DFT results

[r2SCAN+rVV10] SnS (P212121): highest phonon frequency = 300 cm-1, highest longitudinal phonon frequency at gamma = 300 cm-1, mean phonon frequency = 151 cm-1, Debye temperature of the mean phonon frequency = 290 K, widest phonon gap = 53 cm-1, zero point energy = 28.1 meV/atom; vs experiment: SnS (orthorhombic, Pnma): Debye temperature 270 K (80 K)
[r2SCAN] Na2SeO4 (Fddd): highest phonon frequency = 926 cm-1, highest longitudinal phonon frequency at gamma = 926 cm-1, mean phonon frequency = 348 cm-1, Debye temperature of the mean phonon frequency = 668 K, widest phonon gap = 375 cm-1, zero point energy = 64.7 meV/atom
[r2SCAN+U] NiCo2SiO4 (Cm) (remark: may be too low, without LO-TO splitting): highest phonon frequency = 967 cm-1
[r2SCAN] CuSeO4·H2O (P-1): highest phonon frequency = 3567 cm-1, highest longitudinal phonon frequency at gamma = 3567 cm-1, mean phonon frequency = 682 cm-1, Debye temperature of the mean phonon frequency = 1308 K, widest phonon gap = 1656 cm-1, zero point energy = 126.8 meV/atom